compound	space group	system	method	film refractive index at 240 nm	optical constant k of the film at 240 nm
delafossite CuCoO2	R-3m	gap: HSE06, wavelength: 240, period: 100, width: 30, height: 150	r²SCAN+U with the gap of HSE06, with independent particles	2.76	1.79
VCuO3	No. 161	gap: HSE06, wavelength: 240, period: 100, width: 30, height: 150	r²SCAN+U with the gap of HSE06, with independent particles	2.73	1.45